{"compound": "antipolar orthorhombic Pbca HfO2 with a calcium cation fraction of 3.12% and a compensating oxygen-vacancy concentration of 1.56% of O sites", "system": "film constrained in plane to the (001) net of the polar phase, biaxially strained by -1%, own lowest-energy orientation, alloy modeled by one Hf31CaO63 SQS", "method": "r²SCAN+rVV10", "effective coordination number of Ca": 6.0, "mean bond length of Ca [Å]": 2.290, "effective coordination number of Hf": 6.7, "mean bond length of Hf [Å]": 2.124, "effective coordination number of O": 3.4, "mean bond length of O [Å]": 2.125}